{"formula": "gas-phase reaction Rh(C5Me5)(chd) → Rh(chd) + C5Me5", "case": "chd: 1,3-cyclohexadiene", "xc": "a collision-limit estimate on r2SCAN-D4//PBE0-D3(BJ)", "remark": "not checked against measurements; a structure keeps a stray imaginary mode", "log10 of the upper limit to the high-pressure-limit rate constant (s⁻¹) at 200 °C": -25.5, "log10 of the upper limit to the high-pressure-limit rate constant (s⁻¹) at 300 °C": -17.3, "log10 of the upper limit to the high-pressure-limit rate constant (s⁻¹) at 400 °C": -11.5}
{"formula": "the gas-phase reaction ZrCl2(OiPr)2 → ZrCl2(OiPr) + OiPr", "xc": "a collision-limit estimate on ωB97M-V//PBE0-D3(BJ)", "remark": "not checked against measurements", "log10 of the upper limit to the high-pressure-limit rate constant (s⁻¹) at 200 °C": -33.6, "log10 of the upper limit to the high-pressure-limit rate constant (s⁻¹) at 300 °C": -24.1, "log10 of the upper limit to the high-pressure-limit rate constant (s⁻¹) at 400 °C": -17.5}
{"formula": "gas-phase reaction La(iBu)Cl2 → LaCl2 + iBu", "xc": "a collision-limit estimate on ωB97M-V//PBE0-D3(BJ)", "remark": "not checked against measurements", "log10 of the upper limit to the high-pressure-limit rate constant (s⁻¹) at 200 °C": -12.4, "log10 of the upper limit to the high-pressure-limit rate constant (s⁻¹) at 300 °C": -6.8, "log10 of the upper limit to the high-pressure-limit rate constant (s⁻¹) at 400 °C": -2.8}
{"formula": "gas-phase reaction TaCl(OH)4 → Ta(OH)4 + Cl", "xc": "a collision-limit estimate on ωB97M-V//PBE0-D3(BJ)", "remark": "not checked against measurements", "log10 of the upper limit to the high-pressure-limit rate constant (s⁻¹) at 200 °C": -29.9, "log10 of the upper limit to the high-pressure-limit rate constant (s⁻¹) at 300 °C": -21.6, "log10 of the upper limit to the high-pressure-limit rate constant (s⁻¹) at 400 °C": -15.7}
{"formula": "gas-phase reaction SnMe3(NHtBu) → SnMe3 + NHtBu", "xc": "a collision-limit estimate on CCSD(T)//PBE0-D3(BJ)", "remark": "not checked against measurements", "log10 of the upper limit to the high-pressure-limit rate constant (s⁻¹) at 200 °C": -14.0, "log10 of the upper limit to the high-pressure-limit rate constant (s⁻¹) at 300 °C": -8.1, "log10 of the upper limit to the high-pressure-limit rate constant (s⁻¹) at 400 °C": -4.0}
{"formula": "gas-phase reaction ZnCl(OiPr) → Zn(OiPr) + Cl", "xc": "a collision-limit estimate on ωB97M(2)//PBE0-D3(BJ)", "remark": "not checked against measurements", "log10 of the upper limit to the high-pressure-limit rate constant (s⁻¹) at 200 °C": -31.4, "log10 of the upper limit to the high-pressure-limit rate constant (s⁻¹) at 300 °C": -23.0, "log10 of the upper limit to the high-pressure-limit rate constant (s⁻¹) at 400 °C": -17.1}
{"formula": "gas-phase reaction TiCpCl3 → TiCl3 + Cp", "xc": "a collision-limit estimate on ωB97M-V//PBE0-D3(BJ)", "remark": "not checked against measurements; unsure, as CCSD(T) disagrees", "log10 of the upper limit to the high-pressure-limit rate constant (s⁻¹) at 200 °C": -10.8, "log10 of the upper limit to the high-pressure-limit rate constant (s⁻¹) at 300 °C": -5.3, "log10 of the upper limit to the high-pressure-limit rate constant (s⁻¹) at 400 °C": -1.5}
{"formula": "gas-phase reaction Ag(OtBu) → Ag + OtBu", "xc": "a collision-limit estimate on ωB97M(2)//PBE0-D3(BJ)", "remark": "not checked against measurements", "log10 of the upper limit to the high-pressure-limit rate constant (s⁻¹) at 200 °C": -5.2, "log10 of the upper limit to the high-pressure-limit rate constant (s⁻¹) at 300 °C": -1.4, "log10 of the upper limit to the high-pressure-limit rate constant (s⁻¹) at 400 °C": 1.2}
{"formula": "gas-phase reaction BCl2(NMe2) → BCl2 + NMe2", "xc": "a collision-limit estimate on CCSD(T)//PBE0-D3(BJ)", "remark": "not checked against measurements", "log10 of the upper limit to the high-pressure-limit rate constant (s⁻¹) at 200 °C": -37.8, "log10 of the upper limit to the high-pressure-limit rate constant (s⁻¹) at 300 °C": -27.8, "log10 of the upper limit to the high-pressure-limit rate constant (s⁻¹) at 400 °C": -20.7}
{"formula": "the gas-phase reaction Ru(Me-amd)3 → Ru(Me-amd)2 + Me-amd", "case": "Me-amd: N,N'-dimethylacetamidinato", "xc": "a collision-limit estimate on PBE0-D3(BJ)", "remark": "not checked against measurements", "log10 of the upper limit to the high-pressure-limit rate constant (s⁻¹) at 200 °C": -8.8, "log10 of the upper limit to the high-pressure-limit rate constant (s⁻¹) at 300 °C": -3.6, "log10 of the upper limit to the high-pressure-limit rate constant (s⁻¹) at 400 °C": 0.1}
{"formula": "gas-phase reaction TaCl(NH2)4 → Ta(NH2)4 + Cl", "xc": "a collision-limit estimate on CCSD(T)//PBE0-D3(BJ)", "remark": "not checked against measurements", "log10 of the upper limit to the high-pressure-limit rate constant (s⁻¹) at 200 °C": -30.5, "log10 of the upper limit to the high-pressure-limit rate constant (s⁻¹) at 300 °C": -22.2, "log10 of the upper limit to the high-pressure-limit rate constant (s⁻¹) at 400 °C": -16.4}
{"formula": "gas-phase reaction P(iPr)Cl2 → PCl2 + iPr", "xc": "a collision-limit estimate on CCSD(T)//PBE0-D3(BJ)", "remark": "not checked against measurements", "log10 of the upper limit to the high-pressure-limit rate constant (s⁻¹) at 200 °C": -11.0, "log10 of the upper limit to the high-pressure-limit rate constant (s⁻¹) at 300 °C": -5.7, "log10 of the upper limit to the high-pressure-limit rate constant (s⁻¹) at 400 °C": -1.9}
{"formula": "gas-phase reaction WCp2H2 → WCpH2 + Cp", "xc": "a collision-limit estimate on CCSD(T)//PBE0-D3(BJ)", "remark": "not checked against measurements; a ground state's spin is unsure", "log10 of the upper limit to the high-pressure-limit rate constant (s⁻¹) at 200 °C": -38.3, "log10 of the upper limit to the high-pressure-limit rate constant (s⁻¹) at 300 °C": -27.7, "log10 of the upper limit to the high-pressure-limit rate constant (s⁻¹) at 400 °C": -20.3}
{"formula": "gas-phase reaction SnF(OH)3 → SnF(OH)2 + OH", "xc": "a collision-limit estimate on ωB97M-V//PBE0-D3(BJ)", "remark": "not checked against measurements", "log10 of the upper limit to the high-pressure-limit rate constant (s⁻¹) at 200 °C": -22.4, "log10 of the upper limit to the high-pressure-limit rate constant (s⁻¹) at 300 °C": -15.5, "log10 of the upper limit to the high-pressure-limit rate constant (s⁻¹) at 400 °C": -10.6}
{"formula": "the gas-phase reaction GeMe3(OiPr) → GeMe2(OiPr) + Me", "xc": "a collision-limit estimate on ωB97M-V//PBE0-D3(BJ)", "remark": "not checked against measurements", "log10 of the upper limit to the high-pressure-limit rate constant (s⁻¹) at 200 °C": -18.2, "log10 of the upper limit to the high-pressure-limit rate constant (s⁻¹) at 300 °C": -11.8, "log10 of the upper limit to the high-pressure-limit rate constant (s⁻¹) at 400 °C": -7.3}
{"formula": "gas-phase reaction Ca(OH)2 → Ca(OH) + OH", "xc": "a collision-limit estimate on CCSD(T)//PBE0-D3(BJ)", "remark": "not checked against measurements", "log10 of the upper limit to the high-pressure-limit rate constant (s⁻¹) at 200 °C": -32.9, "log10 of the upper limit to the high-pressure-limit rate constant (s⁻¹) at 300 °C": -24.1, "log10 of the upper limit to the high-pressure-limit rate constant (s⁻¹) at 400 °C": -18.0}
{"formula": "gas-phase reaction [MoH5]2 → 2 MoH5", "xc": "a collision-limit estimate on PBE0-D3(BJ)", "remark": "not checked against measurements", "log10 of the upper limit to the high-pressure-limit rate constant (s⁻¹) at 200 °C": -14.6, "log10 of the upper limit to the high-pressure-limit rate constant (s⁻¹) at 300 °C": -8.7, "log10 of the upper limit to the high-pressure-limit rate constant (s⁻¹) at 400 °C": -4.6}
{"formula": "gas-phase reaction Ir(acac)3 → Ir(acac)2 + acac", "case": "acac: acetylacetonato", "xc": "a collision-limit estimate on ωB97M(2)//PBE0-D3(BJ)", "remark": "not checked against measurements", "log10 of the upper limit to the high-pressure-limit rate constant (s⁻¹) at 200 °C": -14.4, "log10 of the upper limit to the high-pressure-limit rate constant (s⁻¹) at 300 °C": -7.9, "log10 of the upper limit to the high-pressure-limit rate constant (s⁻¹) at 400 °C": -3.4}
{"formula": "the gas-phase reaction Ag(hfac)(PH3) → Ag(hfac) + PH3", "case": "hfac: hexafluoroacetylacetonato", "xc": "a collision-limit estimate on PBE0-D3(BJ)", "remark": "not checked against measurements", "log10 of the upper limit to the high-pressure-limit rate constant (s⁻¹) at 200 °C": 2.6, "log10 of the upper limit to the high-pressure-limit rate constant (s⁻¹) at 300 °C": 5.1, "log10 of the upper limit to the high-pressure-limit rate constant (s⁻¹) at 400 °C": 6.8}
{"formula": "the gas-phase reaction [AlH2Et]2 → 2 AlH2Et", "xc": "a collision-limit estimate on CCSD(T)//PBE0-D3(BJ)", "remark": "not checked against measurements", "log10 of the upper limit to the high-pressure-limit rate constant (s⁻¹) at 200 °C": 3.4, "log10 of the upper limit to the high-pressure-limit rate constant (s⁻¹) at 300 °C": 6.3, "log10 of the upper limit to the high-pressure-limit rate constant (s⁻¹) at 400 °C": 8.3}
{"formula": "the gas-phase reaction IrCp(CO)(NH3) → IrCp(CO) + NH3", "xc": "a collision-limit estimate on ωB97M-V//PBE0-D3(BJ)", "remark": "not checked against measurements; a ground state's spin is unsure", "log10 of the upper limit to the high-pressure-limit rate constant (s⁻¹) at 200 °C": 2.1, "log10 of the upper limit to the high-pressure-limit rate constant (s⁻¹) at 300 °C": 4.9, "log10 of the upper limit to the high-pressure-limit rate constant (s⁻¹) at 400 °C": 6.9}
{"formula": "gas-phase reaction Ta(iBu)Cl4 → TaCl4 + iBu", "xc": "a collision-limit estimate on PBE0-D3(BJ)", "remark": "not checked against measurements", "log10 of the upper limit to the high-pressure-limit rate constant (s⁻¹) at 200 °C": -3.3, "log10 of the upper limit to the high-pressure-limit rate constant (s⁻¹) at 300 °C": 0.8, "log10 of the upper limit to the high-pressure-limit rate constant (s⁻¹) at 400 °C": 3.7}
{"formula": "gas-phase reaction TeCl(NMe2) → TeCl + NMe2", "xc": "a collision-limit estimate on ωB97M-V//PBE0-D3(BJ)", "remark": "not checked against measurements; spin-orbit coupling is treated only roughly", "log10 of the upper limit to the high-pressure-limit rate constant (s⁻¹) at 200 °C": -2.2, "log10 of the upper limit to the high-pressure-limit rate constant (s⁻¹) at 300 °C": 1.4, "log10 of the upper limit to the high-pressure-limit rate constant (s⁻¹) at 400 °C": 3.9}
{"formula": "the gas-phase reaction TiCl(OMe)3 → Ti(OMe)3 + Cl", "xc": "a collision-limit estimate on r2SCAN-D4//PBE0-D3(BJ)", "remark": "not checked against measurements", "log10 of the upper limit to the high-pressure-limit rate constant (s⁻¹) at 200 °C": -30.1, "log10 of the upper limit to the high-pressure-limit rate constant (s⁻¹) at 300 °C": -21.6, "log10 of the upper limit to the high-pressure-limit rate constant (s⁻¹) at 400 °C": -15.6}
{"formula": "gas-phase reaction [Zr(SiH3)4]2 → 2 Zr(SiH3)4", "xc": "a collision-limit estimate on r2SCAN-D4//PBE0-D3(BJ)", "remark": "not checked against measurements; a species has a lower, rearranged form", "log10 of the upper limit to the high-pressure-limit rate constant (s⁻¹) at 200 °C": -21.1, "log10 of the upper limit to the high-pressure-limit rate constant (s⁻¹) at 300 °C": -13.1, "log10 of the upper limit to the high-pressure-limit rate constant (s⁻¹) at 400 °C": -7.6}
{"formula": "the gas-phase reaction WF4(OH)2 → WF4(OH) + OH", "xc": "a collision-limit estimate on ωB97M(2)//PBE0-D3(BJ)", "remark": "not checked against measurements", "log10 of the upper limit to the high-pressure-limit rate constant (s⁻¹) at 200 °C": -23.0, "log10 of the upper limit to the high-pressure-limit rate constant (s⁻¹) at 300 °C": -15.9, "log10 of the upper limit to the high-pressure-limit rate constant (s⁻¹) at 400 °C": -10.9}
{"formula": "gas-phase reaction SiF3I → SiF2I + F", "xc": "a collision-limit estimate on CCSD(T)//PBE0-D3(BJ)", "remark": "not checked against measurements", "log10 of the upper limit to the high-pressure-limit rate constant (s⁻¹) at 200 °C": -54.6, "log10 of the upper limit to the high-pressure-limit rate constant (s⁻¹) at 300 °C": -41.9, "log10 of the upper limit to the high-pressure-limit rate constant (s⁻¹) at 400 °C": -33.0}
{"formula": "the gas-phase reaction InCl2(OCH2CF3) → InCl2 + OCH2CF3", "xc": "a collision-limit estimate on ωB97M(2)//PBE0-D3(BJ)", "remark": "not checked against measurements", "log10 of the upper limit to the high-pressure-limit rate constant (s⁻¹) at 200 °C": -14.8, "log10 of the upper limit to the high-pressure-limit rate constant (s⁻¹) at 300 °C": -8.7, "log10 of the upper limit to the high-pressure-limit rate constant (s⁻¹) at 400 °C": -4.4}
{"formula": "gas-phase reaction CoCl2(NH3) → CoCl2 + NH3", "xc": "a collision-limit estimate on ωB97M(2)//PBE0-D3(BJ)", "remark": "not checked against measurements", "log10 of the upper limit to the high-pressure-limit rate constant (s⁻¹) at 200 °C": 4.4, "log10 of the upper limit to the high-pressure-limit rate constant (s⁻¹) at 300 °C": 6.4, "log10 of the upper limit to the high-pressure-limit rate constant (s⁻¹) at 400 °C": 7.8}
{"formula": "gas-phase reaction PtI2 → PtI + I", "xc": "a collision-limit estimate on PBE0-D3(BJ)", "remark": "not checked against measurements; spin-orbit coupling is treated only roughly", "log10 of the upper limit to the high-pressure-limit rate constant (s⁻¹) at 200 °C": -10.2, "log10 of the upper limit to the high-pressure-limit rate constant (s⁻¹) at 300 °C": -5.4, "log10 of the upper limit to the high-pressure-limit rate constant (s⁻¹) at 400 °C": -2.1}
{"formula": "the gas-phase reaction P(OEt)3 → P(OEt)2 + OEt", "xc": "a collision-limit estimate on PBE0-D3(BJ)", "remark": "not checked against measurements", "log10 of the upper limit to the high-pressure-limit rate constant (s⁻¹) at 200 °C": -19.1, "log10 of the upper limit to the high-pressure-limit rate constant (s⁻¹) at 300 °C": -12.1, "log10 of the upper limit to the high-pressure-limit rate constant (s⁻¹) at 400 °C": -7.2}
{"formula": "gas-phase reaction HfMe3 → HfMe2 + Me", "xc": "a collision-limit estimate on ωB97M(2)//PBE0-D3(BJ)", "remark": "not checked against measurements", "log10 of the upper limit to the high-pressure-limit rate constant (s⁻¹) at 200 °C": -16.7, "log10 of the upper limit to the high-pressure-limit rate constant (s⁻¹) at 300 °C": -10.8, "log10 of the upper limit to the high-pressure-limit rate constant (s⁻¹) at 400 °C": -6.6}